formula  space group  case  theory  result
TaFeB (tantalum iron boride)  P-62m  (10-10) surface, 5.1 Å film  PBEsol  E_surf 4.11 J m⁻²
Hf4Sb2AsP  -  (11-20) film, about 8 Å thick, with B for the outermost P  vdW-DF3-opt2  calculated bandgap energy 0.00 eV